{"compound": "BaCaNi", "space_group": "P21/m", "system": "(010) facet, film thickness 10.4 Å", "method": "GGA-PBEsol", "surface energy γ [J m-2]": 0.59}
{"compound": "LaNiCuSi2", "space_group": "P4/nmm", "system": "(100) facet, film thickness 6.1 Å", "method": "r²SCAN", "electronic DOS in a window of about ±0.2 eV centered on the Fermi energy [states/eV per atom]": 0.631}
{"compound": "CaPt2AlGe", "space_group": "P4/nmm", "system": "(100) facet, film thickness 6.1 Å", "method": "HSE", "work function Φ [eV]": 3.99}
{"compound": "Li14P2N6O3", "space_group": "P-3", "system": "point defect V_{Li}⁰ (9-fold site), calculated in a cell of 25 atoms", "method": "r²SCAN", "average outward displacement of the defect's nearest neighbors [angstrom]": -0.063, "max. displacement of host atoms [angstrom]": 0.350}